| Crystal | Space group | Theory | Result |
|---|---|---|---|
| Y10Rh3Pd27 | I4/m | r2SCAN meta-GGA | density 9.88 g/cm³; energy above competing phases 26 meV/atom; cohesive energy 5.03 eV/atom; states at Fermi level 0.43 per eV per atom |
| Fe11Ti(PO4)8 | P-1 | r2SCAN+U | density 3.87 g/cm³; energy above competing phases 21 meV/atom |
| intermetallic LaAuAl6 | P4/mmm, No. 123 | r2SCAN meta-GGA | density 5.14 g/cm³; energy above competing phases 33 meV/atom; cohesive energy 4.03 eV/atom; states at Fermi level 0.24 per eV per atom |
| A-site-ordered perovskite GdCu3Mn4O12 | - | r2SCAN meta-GGA | density 6.63 g/cm³; energy above competing phases 0 meV/atom; cohesive energy 5.05 eV/atom; states at Fermi level 0.20 per eV per atom |
| Mg2GeSeBrCl3 | P-3m1 | r2SCAN meta-GGA | density 3.10 g/cm³; energy above competing phases 27 meV/atom; cohesive energy 3.45 eV/atom |
| copper scandium aluminum oxide (Cu3Sc2AlO6) | P6_322, No. 182 | r2SCAN meta-GGA | density 4.76 g/cm³; energy above competing phases 39 meV/atom; cohesive energy 5.82 eV/atom |
| Ba2SrLaRu2Ta2O12 | P42/nnm | r2SCAN meta-GGA | density 7.99 g/cm³; cohesive energy 6.42 eV/atom; states at Fermi level 0.277 per eV per atom |
| rubidium neodymium sulfide (RbNdS2) | P6_3mc, No. 186 | r2SCAN meta-GGA | density 4.10 g/cm³ |